formula & symmetry & system & method & remark & formation energy [eV] \\
\hline
CdCl2 & R-3m, no. 166 & point defect V_Cd^{0}, in the cadmium-rich limit, using a cell of 48 atoms & PBE+D3(BJ) & - & 5.65 \\
GaB2As3 & P3m1, no. 156 & point defect H_i^{0}, vs. pure elements, 24 atoms/cell & PET-OMat-S (machine-learned potential) & - & 1.27 \\
ordered W0.5Mo0.5Se2 & P-6m2, no. 187 & point defect V_W^{0}, vs. pure elements, 24 atoms/cell & DFT (PBE) & doubtful: it includes the strain energy of another functional's geometry & 4.48 \\
TiNb2TaC4 & P2/m, no. 10 & point defect V_Ti^{0}, vs. pure elements, 32 atoms/cell & DFT (PBEsol) & - & 6.11 \\
ordered Ge0.5625Si0.4375 & Pm, no. 6 & point defect V_Ge^{0} (site 5 of 9), in the germanium-rich limit, using a cell of 32 atoms & DFT (PBEsol) & doubtful & 2.28 \\
HfZr2TiN4 & P2/m & neutral Ti-on-Hf antisite, 32-atom cell, from the pure elements & DFT (r2SCAN) & doubtful & 0.12 \\
ordered Ge0.625Si0.375 & P3m1, no. 156 & point defect V_Si^{0} (site 1 of 3), in the germanium-rich limit, using a cell of 32 atoms & DFT (r2SCAN) & doubtful: it includes the strain energy of another functional's geometry & 2.78 \\
Zn6S4SeTe & P3m1 & neutral Zn vacancy (site 3 of 6), 36-atom cell, from the pure elements & DFT (PBEsol) & - & 2.76 \\
ordered W0.375Mo0.625N & Cm, no. 8 & point defect V_N^{0} (site 6 of 6), vs. pure elements, 32 atoms/cell & r2SCAN+SOC & doubtful: it includes the strain energy of another functional's geometry & 2.20 \\
HfTa2NbC4 & C2/m, no. 12 & point defect V_C^{0} (next to 1 Hf, 2 Nb and 3 Ta), vs. pure elements, 32 atoms/cell & PET-OMAD-S (machine-learned potential) & - & 0.62 \\
ordered Hf0.5Zr0.5C & P4/mmm, no. 123 & point defect Zr_Hf^{0}, vs. pure elements, 32 atoms/cell & PET-OMat-S (machine-learned potential) & - & 0.17 \\
Ru5Pt & P-6m2, no. 187 & point defect V_Ru^{0} (site 3 of 3), +1.5% biaxial (0001) strain, 24-atom supercell, Ru-rich conditions & PET-OMat-S (machine-learned potential) & - & 3.04 \\
NaS2 & I-42d, no. 122 & point defect V_Na^{0} (4-fold site), in the sodium-rich limit, using a cell of 24 atoms & PBEsol+D3(BJ) & doubtful: it includes the strain energy of another functional's geometry & 3.11 \\
SnGeSeTe & R3m, no. 160 & point defect Ge_Te^{0}, vs. pure elements, 28 atoms/cell & MACE-MPA-0 (machine-learned potential) & - & 1.23 \\
TiHfNbC3 & P3m1, no. 156 & point defect C_i^{0}, vs. pure elements, 24 atoms/cell & PET-OMat-S (machine-learned potential) & - & 4.11 \\
Si3CGe2 & P3m1, no. 156 & point defect V_C^{0}, vs. pure elements, 24 atoms/cell & SevenNet-l3i5 (machine-learned potential) & - & -0.79 \\
Hf2Si2PI & P4mm, no. 99 & point defect Si_P^{0}, vs. pure elements, 24 atoms/cell & PET-OMat-S (machine-learned potential) & - & 1.45 \\
CoNiSi4 & R-3m & neutral Ni vacancy, 24-atom cell, from the pure elements & MACE-MPA-0 (machine-learned potential) & - & 2.66 \\
MgZn5S3Te3 & Pm, no. 6 & point defect V_Zn^{0} (site 5 of 5), vs. pure elements, 24 atoms/cell & PBE+D3(BJ) & doubtful: it includes the strain energy of another functional's geometry & 2.16 \\
inverse spinel MgGa2O4 & Imma & neutral O vacancy (next to 3 Ga and 1 Mg), 28-atom cell, from the pure elements & DFT (r2SCAN) & - & 5.41 \\
MnS & R-3m, no. 166 & point defect V_S^{0}, in the sulfur-rich limit, using a cell of 28 atoms & DFT (PBEsol) & - & 2.91 \\
ordered W0.5Mo0.5Te2 & P-3m1, no. 164 & point defect W_Te^{0} (site 2 of 4), vs. pure elements, 36 atoms/cell & vdW-DF-cx & doubtful: it includes the strain energy of another functional's geometry & 4.24 \\
Cd2Al3CrS8 & R-3m, no. 166 & point defect V_S^{0} (next to 3 Al and 1 Cd), vs. pure elements, 28 atoms/cell & DFT (PBE) & - & 2.84 \\
In3GaSe3S & P3m1 & neutral In vacancy (next to 1 In and 3 Se), 32-atom cell, from the pure elements & MACE-MPA-0+D3(BJ) (machine-learned potential) & - & 2.41 \\